Simulation summary

Q: What does r2SCAN+rVV10 give for a Cl atom (bonded to H, and to Hf of the surface; donating an H bond to F) of intact adsorbed HCl on am-HfO2 with a surface F concentration of 6.7 at./nm² (coverage = 0.84/nm2) (remark: one small patch, and a learned potential made the glass; the surface is metastable, as it has a lower form; at best metastable, as a reacted form is lower)?
A: The interatomic distance between bonded Cl and H atoms is 1.31 Å, the Cl–Hf bond length to the surface is 2.84 Å, the H-bond distance between its own H and the accepting F atom is 1.97 Å and the vertical position with respect to the top non-H surface atom prior to adsorption is 0.1 Å.